ordered Si$_{0.5}$Ge$_{0.5}$(0 1 0) slab in Imm2, No. 44, H-passivated thin film, t = 7.9 Å
functional: PBEsol
ionization potential: 4.53 eV

barium metatantalate(1 0 0) slab in Pbam, No. 55, slab thickness = 12.2 Å
functional: HSE06@PBE
ionization potential: 7.05 eV

ordered Cd$_{0.25}$Zn$_{0.75}$O(11$\bar{2}$0) slab in P3m1, No. 156, slab thickness = 5.0 Å
functional: r2SCAN+D3(BJ)
ionization potential: 6.07 eV

InSb in Pa-3, (001) surface, 7.9 Å film
functional: PBE
ionization potential: 4.41 eV
measured: InSb (F-43m): ionisation energy = 4.77 eV (photothreshold)

Al1 B1 N2(11$\bar{2}$0) slab in P3m1, No. 156, slab thickness = 10.0 Å
functional: HSEsol
ionization potential: 5.91 eV

Hf1 S1 Se1 in Cm, No. 8, nanosheet, 1L nanosheet
functional: PBE+D3(BJ)
ionization potential: 5.70 eV

orthorhombic vanadium pentoxide(0 1 0) slab in Pmmn, No. 59, slab thickness = 17.5 Å
functional: PBEsol
ionization potential: 6.66 eV

Ge5 Si1(0 1 0) slab in Imm2, No. 44, H-passivated thin film, t = 18.2 Å
functional: PW91
ionization potential: 4.31 eV

BaSrF4 in Pmn21, (100) surface, 6.0 Å film
functional: PBE
ionization potential: 7.22 eV

Al1 Ga1 O3(11$\bar{2}$0) slab in R3c, No. 161, slab thickness = 4.9 Å
functional: HSE06@PBE
ionization potential: 8.13 eV

As1 Ga1 In2 Sb2(0 1 0) slab in Cm, No. 8, slab thickness = 6.7 Å
functional: r2SCAN
ionization potential: 4.95 eV

lithium thioindate, (11$\bar{2}$0)-oriented slab, around 8 Å in thickness, indices relative to the ordered structure's axes, outermost S exchanged for Se
functional: HSE06@PBE
ionization potential: 6.91 eV

wurtzite zinc telluride(10$\bar{1}$0) slab, slab thickness = 7.5 Å
functional: RPBE+D3
ionization potential: 5.17 eV
measured: ZnTe (F-43m): ionisation energy = 5.79 eV

ordered In$_{0.5}$Ga$_{0.5}$Se in P3m1, No. 156, nanosheet, 1L nanosheet
functional: PBEsol+D3
remark: doubtful
ionization potential: 5.87 eV

galena (lead sulfide) in Fm$\bar{3}$m, No. 225, (0 0 1) slab, slab thickness = 14.8 Å
functional: PBEsol
ionization potential: 4.29 eV
measured: PbS (Fm-3m): ionisation energy = 5 eV (photoemission threshold)

Pt1 Se4 Sn1, nanosheet, at an in-plane biaxial strain of -2%
functional: PBEsol
ionization potential: 5.28 eV

ordered W$_{0.5}$Mo$_{0.5}$O$_{3}$ in Pmc2$_{1}$, No. 26, nanosheet, N = 2 layers
functional: PBE
remark: doubtful
ionization potential: 8.83 eV

H2CdO2, sheet
functional: PBE0@PBE
ionization potential: 6.15 eV

In3NAs2 in Imm2, (100) surface, 4.0 Å film
functional: WC
ionization potential: 5.25 eV

Cs1 Lu1 S2(11$\bar{2}$0) slab in R$\bar{3}$m, No. 166, slab thickness = 8.1 Å
functional: r2SCAN
ionization potential: 4.41 eV

vacancy-ordered double perovskite rubidium hexabromostannate(1 1 1) slab in Fm$\bar{3}$m, No. 225, slab thickness = 6.4 Å
functional: HSE06
ionization potential: 7.30 eV

ordered In$_{0.5}$Ga$_{0.5}$Bi(11$\bar{2}$0) slab in P3m1, No. 156, slab thickness = 4.7 Å
functional: PBE
ionization potential: 4.59 eV

4H-cadmium iodide, nanosheet, 1L nanosheet
functional: r2SCAN+rVV10
ionization potential: 6.61 eV

ordered W$_{0.5}$Mo$_{0.5}$Se$_{2}$ in C2/m, No. 12, nanosheet, N = 2 layers
functional: HSE06@PBE
ionization potential: 5.17 eV

O2 Pb1 Sn1 in P4mm, No. 99, nanosheet, 1L nanosheet
functional: HSE06
remark: doubtful
ionization potential: 6.28 eV

Sc3InN4 in I4/mmm, (100) surface, 4.5 Å film
functional: HSE03
ionization potential: 4.31 eV

Ba1 C1 P2(10$\bar{1}$0) slab in R$\bar{3}$m, No. 166, slab thickness = 7.5 Å
functional: HSE06@PBE
ionization potential: 4.74 eV

ordered BiAsS$_{1.5}$Te$_{1.5}$, nanosheet
functional: HSE06
remark: doubtful
ionization potential: 6.27 eV

Bi2 Ge1 Se2 Te2 in R3m, No. 160, nanosheet, N = 2 layers
functional: r2SCAN+rVV10
remark: doubtful
ionization potential: 5.29 eV

Ge4 Si1 Sn1(11$\bar{2}$0) slab in P3m1, No. 156, H-passivated thin film, t = 6.1 Å
functional: PBE
ionization potential: 4.75 eV

ordered BiSbSe$_{0.5}$Te$_{2.5}$ in Pm, No. 6, nanosheet, 1L nanosheet
functional: rev-vdW-DF2
remark: doubtful
ionization potential: 5.32 eV

Ge1 Sb2 Se1 Te3, nanosheet
functional: LDA
remark: doubtful
ionization potential: 5.17 eV